Simulation summary

SrCuO2 (Cmcm)
functional: N12
N(E) within ~0.4 eV of E_F: 0.177 states/eV per atom

CuMnTe2 (P-4m2, tetragonal), manganese-site cadmium, x_Cd = 10%
functional: PBEsol
N(E) within ~0.4 eV of E_F: 0.422 states/eV per atom
spin polarization ratio near the Fermi energy: 69.05 %
net spin magnetization integrated over the cell: 35 μB
highest spin magnetic moment among all atomic sites: 3.911 μB

V2MoAl (P42/mmc)
functional: r2SCAN+SOC
N(E) within ~0.4 eV of E_F: 1.143 states/eV per atom

MoSe3TeZr (P3m1, trigonal), selenium-site antimony (site 2 of 3), 1/12 substitution
functional: HSE06
N(E) within ~0.4 eV of E_F: 0.349 states/eV per atom

CaCuF5 (P-1, triclinic), calcium-site sodium, 1/4 substitution
functional: PBEsol
remark: not the ground state
N(E) within ~0.4 eV of E_F: 0.258 states/eV per atom
spin polarization ratio near the Fermi energy: 44.62 %
net spin magnetization integrated over the cell: 2.893 μB
highest spin magnetic moment among all atomic sites: 0.906 μB

EuPO4 (P21/c)
functional: PBEsol
N(E) within ~0.4 eV of E_F: 1.164 states/eV per atom
spin polarization ratio near the Fermi energy: 98.85 %
highest spin magnetic moment among all atomic sites: 6.104 μB

B2 MoW, neutral missing molybdenum atom, 32-atom supercell
functional: revTPSS
N(E) within ~0.4 eV of E_F: 0.518 states/eV per atom

MnPd5 (Amm2, orthorhombic), neutral manganese-on-palladium antisite (site 3 of 3), 36-atom supercell
functional: PBEsol
N(E) within ~0.4 eV of E_F: 1.144 states/eV per atom
spin polarization ratio near the Fermi energy: 2.47 %
net spin magnetization integrated over the cell: 4.86 μB
highest spin magnetic moment among all atomic sites: 3.929 μB